Rb3ClBr2 (Immm); r2SCAN+D3(BJ); theoretical Eg 5.06 eV
HgB2C8N8 (P-3m1), -1.5% biaxial strain in the (0001) plane; PET-MAD-S 1.6+D3(BJ) (machine-learned potential); lowest optical phonon frequency at Γ (imaginary shown as negative) 35.02 cm-1